## NaAgI6 (P-1, No. 2), -0.75% (001) biaxial strain
r2SCAN results
harmonic average of the effective mass of holes over crystal directions: 0.929 m_e
elastic strain energy: 0.217 meV per atom
average in-plane stress (σxx + σyy)/2 (tensile > 0): -0.103 GPa

## BiSe2 (C2/m, No. 12)
LDA results
harmonic average of the effective mass of holes over crystal directions: 0.205 m_e

## MgCd3Zn2O6 (Cm, No. 8)
r2SCAN results
harmonic average of the effective mass of holes over crystal directions: 0.513 m_e

## Sr2ScO3F (P4/nmm, No. 129)
r2SCAN results
harmonic average of the effective mass of holes over crystal directions: 1.700 m_e